At the DD-PBE0 on HSE06 geometries level, a Mg–B defect pair (Mg_{B}–B_{N}) in h-boron nitride (at the measured lattice, charge +2, spin 1/2, about Cs symmetry, nucleus: B with 3 N at 1.43 to 1.48 Å, 2.52 Å from the atom with the most spin, mean of 2 alike) shows an isotropic ¹¹B hyperfine coupling a of 16.7 MHz, an axial ¹¹B hyperfine coupling b (A∥ = a + 2b) of 1.58 MHz, a quadrupole coupling eQVzz/h of ¹¹B of 3.74 MHz and a net spin on the atom (in its Voronoi cell) of 0.012 electrons.